Simulation summary

When cubic IrTi20Sc6N27 [Fm-3m] is calculated with r2SCAN meta-GGA, the shear modulus is 184 GPa and the Young's modulus is 451 GPa.
When orthorhombic SnAl4InRh6 [Amm2] is calculated with r2SCAN meta-GGA, the shear modulus is 83 GPa and the Young's modulus is 217 GPa.
We ran r2SCAN meta-GGA on Ti8O15 [C2/m] and found that its shear modulus is 54 GPa and its Young's modulus is 136 GPa.
We ran r2SCAN meta-GGA on Ba4Hf2Nb4O13 [I4/mmm] and found that its shear modulus is 91 GPa and its Young's modulus is 230 GPa.
We ran r²SCAN+rVV10 on trigonal V4Bi2BaO16 [P-3] and found that its shear modulus is 21 GPa and its Young's modulus is 53 GPa.
We ran r²SCAN+rVV10 on Nb3F7 [Cmce] and found that its shear modulus is 23 GPa and its Young's modulus is 59 GPa.
We ran r2SCAN meta-GGA on orthorhombic ReCs3O5 [Cmcm] and found that its shear modulus is 15 GPa and its Young's modulus is 38 GPa.
We ran r2SCAN meta-GGA on Ta4Co2N [Fd-3m] and found that its shear modulus is 121 GPa and its Young's modulus is 314 GPa.
When K3MoO5 [P3m1] is calculated with r²SCAN+U, the shear modulus is 14 GPa and the Young's modulus is 36 GPa.
When orthorhombic Al3Na3K6H4F14 [Immm] is calculated with r2SCAN meta-GGA, the shear modulus is 31 GPa and the Young's modulus is 76 GPa.
When monoclinic Mo2WTe6 [Cm] is calculated with r²SCAN+rVV10, the shear modulus is 27 GPa and the Young's modulus is 66 GPa.
We ran r²SCAN+D4 on rhombohedral PtBi4Te3 [R-3m] and found that its shear modulus is 18 GPa and its Young's modulus is 46 GPa.
When orthorhombic PtMn4B4 [Immm] is calculated with r2SCAN meta-GGA, the shear modulus is 152 GPa and the Young's modulus is 364 GPa.
We ran r2SCAN meta-GGA on tetragonal NbCo4Te4 [I4/m] and found that its shear modulus is 28 GPa and its Young's modulus is 70 GPa.
When orthorhombic Fe3GeSi3 [Pmma] is calculated with r2SCAN meta-GGA, the shear modulus is 133 GPa and the Young's modulus is 332 GPa.
When rhombohedral Sc2GeAs [R-3m] is calculated with r2SCAN meta-GGA, the shear modulus is 32 GPa and the Young's modulus is 85 GPa.
When orthorhombic Ti4Bi4BaO15 [Cmc2_1] is calculated with r2SCAN meta-GGA, the shear modulus is 39 GPa and the Young's modulus is 100 GPa.
When rhombohedral InLuS2 [R-3m] is calculated with r²SCAN+rVV10, the shear modulus is 29 GPa and the Young's modulus is 74 GPa.
We ran r2SCAN meta-GGA on monoclinic Sc5Se6 [C2/m] and found that its shear modulus is 49 GPa and its Young's modulus is 119 GPa.
We ran r2SCAN meta-GGA on ScRh2Sb [I4/mmm] and found that its shear modulus is 65 GPa and its Young's modulus is 172 GPa.
When orthorhombic Zn3B2O6 [Pnnm] is calculated with r2SCAN meta-GGA, the shear modulus is 56 GPa and the Young's modulus is 151 GPa.
We ran r²SCAN+rVV10 on cubic Ni9As8 [Fm-3m] and found that its shear modulus is 51 GPa and its Young's modulus is 134 GPa.
When Mn2Ni3Ga [C2/m] is calculated with r2SCAN meta-GGA, the shear modulus is 71 GPa and the Young's modulus is 185 GPa.
When tetragonal La3Ba2AsSe2S2 [I4/mmm] is calculated with DFT (PBEsol), the shear modulus is 34 GPa and the Young's modulus is 85 GPa.
We ran r²SCAN+rVV10 on trigonal Sc8Rb3S12 [P-3m1] and found that its shear modulus is 36 GPa and its Young's modulus is 90 GPa.
We ran DFT (PBEsol) on tetragonal Nb2Zr2LiGe2O [P4/nmm] and found that its shear modulus is 38 GPa and its Young's modulus is 103 GPa.
We ran r2SCAN meta-GGA on orthorhombic GaRhNi8 [Cmmm] and found that its shear modulus is 94 GPa and its Young's modulus is 247 GPa.
We ran r2SCAN meta-GGA on triclinic Cu4PtPd2 [P-1] and found that its shear modulus is 52 GPa and its Young's modulus is 142 GPa.
We ran r²SCAN+U on rhombohedral Mo2ZnLi2O8 [R3] and found that its shear modulus is 13 GPa and its Young's modulus is 32 GPa.
When trigonal Sn2GeS6 [P-31m] is calculated with r²SCAN+rVV10, the shear modulus is 23 GPa and the Young's modulus is 57 GPa.
We ran r²SCAN+rVV10 on monoclinic AlZnPt2 [P2_1] and found that its shear modulus is 51 GPa and its Young's modulus is 142 GPa.
We ran r²SCAN+rVV10 on rhombohedral ordered In0.5Ga0.25Al0.25As [R3m] and found that its shear modulus is 35 GPa and its Young's modulus is 90 GPa.